Computed values

With MACE-MPA-0 (machine-learned potential), we obtain for tetragonal Ni2Mo [I4/mmm] (remark: without LO-TO splitting) a highest-frequency Γ mode without LO–TO splitting of 211 cm-1.
With vdW-DF3-opt2, we obtain for hexagonal Mg3Sr4 [P6/mmm] a density of states N(E) averaged over approximately EF ± 0.4 eV of 1.127 states/eV per atom.
Calculations on Ti4Co3 [P63/m] with SevenNet-0 (machine-learned potential) yield a mean atomic volume of 13.8 Å³ per atom.
With GGA-PBEsol, we obtain for a (100)-oriented surface of monoclinic Pb2SrCs2Se4 [C2/m] (8.3 Å film) an ionisation energy of 4.43 eV.
Calculations on K6ZnCdH10 [I-42m] with GGA-PBEsol yield a static k value of 8.8.
Calculations on tetragonal Hf2CN [I4_1/amd] with r²SCAN yield a unit cell dimension a of 4.576 angstrom and a c-axis lattice parameter of 9.207 angstrom.
With AM05, we obtain for SnSi5C2Ge4 [P3m1] a density of states N(E) averaged over approximately EF ± 0.4 eV of 0.096 states/eV per atom.
Calculations on rhombohedral SnInAg [R3m] with optB88-vdW (remark: doubtful: it includes the strain energy of another functional's geometry) yield a ΔHf of 0.14 eV/atom.
Calculations on TaVFe2P2 [Pmn21] with PET-OMat-S (machine-learned potential) yield a bulk elastic modulus of 243 GPa.
Calculations on the (101) surface of Nb4Mo [I4/m] (8.8 Å film) with TASK yield an E_vac − EF of 3.06 eV.
Calculations on a (001) film of NiHfAs2 (about 13 Å thick (on the ordered crystal's own axes)) with SCAN+rVV10 yield a density of states N(E) averaged over approximately EF ± 0.2 eV of 0.521 states/eV per atom.
With GGA-PBEsol, we obtain for a neutral C(i) center in tetragonal AuPd14Zr [P4/mmm] (32-atom cell) a density of states N(E) averaged over approximately EF ± 0.4 eV of 0.985 states/eV per atom.
With HSE, we obtain for the (100) surface of Mg2TaN3 [Cmc21] (15.2 Å film) a theoretical E_gap of 3.83 eV.
With r²SCAN, we obtain for a (100)-oriented surface of tetragonal Co2YSi2 [I4/mmm] (11.5 Å film) a density of states N(E) averaged over approximately EF ± 0.2 eV of 0.668 states/eV per atom.
Calculations on a neutral O vacancy in UOF4 [R3m] (36-atom cell) with HSE (remark: doubtful) yield a theoretical widest gap in the density of states around EF of 2.545 eV.
With GGA-PBEsol, we obtain for a neutral Li(i) center in trigonal HgLiCsF6 [P312] (27-atom cell) (remark: doubtful: the cells may differ in a second way, such as a distortion that only some of them made, so their differences needn't come from the stated change) a density of states N(E) averaged over approximately EF ± 0.4 eV of 0.489 states/eV per atom.